The point defect V_Ni^{0} (8-fold site) in Ga2Ni4Y2Sr in C2/m, no. 12 (relative to the pure elements, supercell of 27 atoms) was studied in SevenNet-0 (machine-learned potential), where its E_form equals 0.74 eV.